DFT results

Compound, Symmetry, Case, Theory, Remark, Result
orthorhombic Mn2VB4, Immm, (110)-oriented surface, DFT-r2SCAN, -, surface energy 2.7 J/m2
cubic ZnPtGe, F-43m, -, DFT-r2SCAN, -, net magnetization 0.0 μB per atom
rhombohedral CrScSr3O6, R-3c, -, r²SCAN+U, -, net magnetization 0.0 μB per atom
Ag2AlBS4, I-4, -, r²SCAN+rVV10, -, volume 18 Å3/atom
Li2SiOS2, Cmc21, -, the Bethe-Salpeter equation for an X-ray absorption spectrum (on r²SCAN's bands), -, S K-edge XANES first-peak cross section (BSE) 0.17 Mb
InGeS3, P-31m, -, DFT-HSE06, -, calculated direct band gap 2.82 eV; calculated Eg (with SOC) 2.35 eV; theoretical density 3.57 g cm⁻³; decomposition energy ΔEd (compound minus competing phases) 19 meV atom⁻¹
BiNbO4, Pbcn, (110) surface, r²SCAN+rVV10, -, valence band maximum below the vacuum level 6.0 eV
orthorhombic Ti2CdO5, Cmcm, (023)-oriented surface, DFT-r2SCAN, -, surface energy 0.8 J/m2
Mg2RhGe, P63/mmc, (0001) surface, DFT-r2SCAN, -, surface energy 0.8 J/m2
FeCr2Se4, C2/m, -, DFT-r2SCAN, without scattering by spins, "κ_lat along the a axis at 300 K from the phonon Boltzmann equation in r2SCAN 2.66 W m⁻¹ K⁻¹; r2SCAN lattice thermal conductivity κL in the b direction at 300 K from the phonon Boltzmann equation 3.63 W m⁻¹ K⁻¹; lattice thermal conductivity along [001] at 300 K obtained by solving the BTE with r2SCAN force constants 3.06 W m⁻¹ K⁻¹; average LTC at 300 K excluding isotope scattering, from r2SCAN Boltzmann transport calculations 3.04 W m⁻¹ K⁻¹; lattice thermal conductivity along the most conductive direction at 300 K (BTE, r2SCAN) 3.63 W m⁻¹ K⁻¹"
orthorhombic PdTl2Se2, Pbam, (130)-oriented surface, DFT-r2SCAN, -, surface energy 0.3 J/m2
zircon VScO4, -, -, Slack's formula on r²SCAN's elastic constants, -, phonon thermal conductivity at T = 300 K (Slack model) 2.81 W m⁻¹ K⁻¹